Computed values

We ran r2SCAN+rVV10 on orthorhombic Y7Te8I5 (Imm2) and found that its net magnetic moment is 0.00 μB/atom.
We ran r2SCAN on cubic Mo3GaC (Pm-3m) and found that its bulk modulus is 246 GPa.